Simulation summary

With optB88-vdW//rev-vdW-DF2, we obtain for Al(CH3)3(ads) → Al(CH3)2(ads) + CH3(ads) on Rh(111) (remark: the same calculation in rev-vdW-DF2 missed its lab check) an activation barrier from the adsorbed reactant of 0.01 eV and an energy of the transition state relative to the gas-phase reactant of -2.15 eV.
Calculations on the decomposition of chemisorbed or physisorbed Ti(NH2)Br2 to surface-bound Ti(NH)Br2 and H on N/Ti-terminated TiN(100) with r2SCAN+rVV10//rev-vdW-DF2 (remark: the same calculation in rev-vdW-DF2 missed its lab check) yield an activation barrier from the adsorbed reactant of 0.99 eV.
With rev-vdW-DF2, we obtain for the elementary step COH* → OH* + C* on the Mo/N termination of β-Mo2N(001) (remark: this method missed its lab check) an activation barrier from the adsorbed reactant of 0.07 eV.
Calculations on loss of one F atom from adsorbed TiF2 to the surface, forming TiF* and F*, on Al-terminated Al3Ti(110) with rev-vdW-DF2 (remark: this method missed its lab check) yield an activation barrier from the adsorbed reactant of 1.07 eV.
With rev-vdW-DF2, we obtain for the decomposition of surface-bound Mo((CH3)3CN)(N(CH3)2) to adsorbed Mo(N(CH3)2) and (CH3)3CN fragments on the molybdenum (321) surface (remark: this method missed its lab check; a ligand is bound by another atom than usual) an activation barrier from the adsorbed reactant of 0.65 eV.
Calculations on the reaction Ru(cymene)(chd)* → Ru(cymene)* + chd* on Ru(0001) precovered with 0.6 cymene per nm² (1.59 nm² cell, chd: 1,3-cyclohexadiene, cymene: p-cymene) with optB88-vdW//rev-vdW-DF2 (remark: the same calculation in rev-vdW-DF2 missed its lab check on clean surfaces' barriers; DFT didn't follow the whole path; the saddle is mainly another motion than the bond's breaking) yield an activation barrier from the adsorbed reactant of 3.45 eV and an energy of the transition state relative to the gas-phase reactant of 1.93 eV.
With optB88-vdW//rev-vdW-DF2, we obtain for the reaction AlH2(iPr-amd)* → AlH2* + iPr-amd* on Al/Ni-terminated NiAl(110) (iPr-amd: N,N'-diisopropylacetamidinate) (remark: the same calculation in rev-vdW-DF2 missed its lab check; a much lower path may exist; further bonds break past the saddle) an activation barrier from the adsorbed reactant of 2.85 eV and an energy of the transition state relative to the gas-phase reactant of 0.61 eV.
Calculations on the TiSi(210) surface reaction CH3NCH2* → CH3NCH* + H* (Si-terminated slab, cell edges b < c < a) with rev-vdW-DF2 (remark: this method missed its lab check) yield an activation barrier from the adsorbed reactant of 0.74 eV and an energy of the transition state relative to the gas-phase reactant of -0.99 eV.